DFT results

[rev-vdW-DF2] Ge(100)-(2×1), with one OH and one H on each dimer, and every OH on the same side of the row, band of the rock of CH3 bonded to C (mixed with the rock of CH3 bonded to N; the highest in wavenumber of 3 such; 4 modes per cell) at the reacting site after the step O-H* + Hf(NEtMe)4 → O-Hf(NEtMe)3* + HNEtMe, 1.3 nm² cell (remark: the product may have lower forms): intensity-weighted average harmonic wavenumber = 1049 cm-1
[rev-vdW-DF2] Si(110) slab with H atoms on the remaining surface sites, band of the symmetric Si-Cl stretch of Cl bonded to Si (one mode per cell) at the reacting site after the step SiH2Cl2(g) → SiHCl2* + H* (at two bonded surface atoms (bare Ge and bare Ge)), 1.3 nm² surface cell (remark: the product may have lower forms): ν̃_harm = 494 cm-1
[rev-vdW-DF2] α-cristobalite SiO₂(101) with a single-silanol density of 4.9 nm⁻², band of the O-H stretch of hydrogen-bonded OH bonded to Si (one mode per cell) at the reacting site after the step Hf-O-H* + SiH3(NiPr2) → Hf-O-SiH3* + HNiPr2 (earlier: HfCl4 binds at O-H and loses Cl as HCl, then H2O replaces the grafted group's Cl with OH, releasing HCl (three times)), 1.6 nm² surface cell (remark: such values missed their lab check in r2SCAN+rVV10; the product may have lower forms): ν̃_harm = 3268 cm-1
[PBEsol] H-covered 3C-SiC(001)-2×1, band of the bend of SiH bonded to two C and Si (the higher in wavenumber of 2 such; one mode per cell) at the reacting site after the step CH3(g) + H* → CH4(g) (at a surface Si atom), 1.5 nm² surface cell (remark: the product may have lower forms; less sure, as it couples to atoms that were held): ν̃_harm = 709 cm-1
[PBEsol] NH₂/NH-terminated β-Si₃N₄(0001) (6.0 NH₂ nm⁻², 6.0 NH nm⁻²), band of the Si-N stretch of NH2 bonded to Si (mixed with the motion of the slab's own bonds; skeletal bend at Si bonded to four N; 9 modes per cell), 1.5 nm² surface cell (remark: such values missed their lab check in r2SCAN+rVV10): intensity-weighted average harmonic wavenumber = 812 cm-1
[r2SCAN+rVV10] hydroxylated α-Al2O3(0001), with 15.3 bridging OH per nm², band of the O-H stretch of OH bonded to two Al (the higher in wavenumber of 2 such; 2 modes per cell) at the reacting site before the step O-H* + Hf(MeCp)2Me(OMe) → O-Hf(MeCp)2(OMe)* + CH4, 1.4 nm² cell (remark: such values missed their lab check in r2SCAN+rVV10): intensity-weighted average harmonic wavenumber = 3865 cm-1, ν_anh (Morse estimate) = 3678 cm-1, harmonic vibrational frequency upon H-to-D isotopic substitution = 2813 cm-1
[r2SCAN] zinc-blende ZnS, sulfur-on-zinc antisite defect, charge -1, C1 symmetry, local vibrational mode: the only one, mainly a stretch of S-S (remark: may depend on the cell's size and k-points): ν_harm = 448 cm-1, harmonic frequency with ³⁴S substituted for the defect's ³²S = 442 cm-1, harmonic wavenumber (³⁴S in place of ³²S at an S 2.09 Å from the defect's S) = 441 cm-1
[r2SCAN+rVV10] hydrogen-terminated diamond (111) surface with one H on each surface C, band of the C-H stretch of CH bonded to three C (4 modes per cell) at the reacting site before the step C-H* + SiMe3(NMe2) → C-SiMe3* + HNMe2, 0.9 nm² surface cell: intensity-weighted average harmonic wavenumber = 2926 cm-1, ν_anh (Morse estimate) = 2790 cm-1, harmonic vibrational frequency upon H-to-D isotopic substitution = 2151 cm-1
[ωB97X-D3(BJ)] gaseous AsI2⁻, singlet, anion of: arsenic diiodide (remark: a ground state's spin is unsure): harmonic wave number ν̃ of vibration 1 of 3 in order of increasing energy = 70 cm-1, harmonic wave number ν̃ of vibration 2 of 3 in order of increasing energy = 224 cm-1, harmonic wave number ν̃ of vibration 3 of 3 in order of increasing energy = 231 cm-1
[PBEsol] hydroxylated (001) surface of monoclinic HfO₂ with 7.6 bridging OH groups per nm², band of the Hf-Cl stretch of Cl bonded to Hf (2 modes per cell) at the reacting site after the step O-H* + HfCl4 → O-HfCl3* + HCl, 1.1 nm² surface cell (remark: such values missed their lab check in r2SCAN+rVV10; the product may have lower forms): intensity-weighted average harmonic wavenumber = 329 cm-1
[ωB97X-D3(BJ)] gaseous GeCl3, name: trichlorogermyl radical: harmonic wave number ν̃ of vibration 1 of 6 in order of increasing energy = 133 cm-1, harmonic wave number ν̃ of vibration 2 of 6 in order of increasing energy = 134 cm-1, harmonic wave number ν̃ of vibration 3 of 6 in order of increasing energy = 172 cm-1, harmonic wave number ν̃ of vibration 4 of 6 in order of increasing energy = 405 cm-1, harmonic wave number ν̃ of vibration 5 of 6 in order of increasing energy = 443 cm-1, harmonic wave number ν̃ of vibration 6 of 6 in order of increasing energy = 443 cm-1
[HSE06 at r2SCAN's lattice] monoclinic ZrO₂ [P2₁/c, monoclinic], chlorine substitutional on oxygen next to a nitrogen substitutional on oxygen, charge +3, at a 3-fold site of O, C1 symmetry, local vibrational mode: the only one, mainly a stretch of O-N (remark: its lab check passed, but had no case like this): ν_harm = 1078 cm-1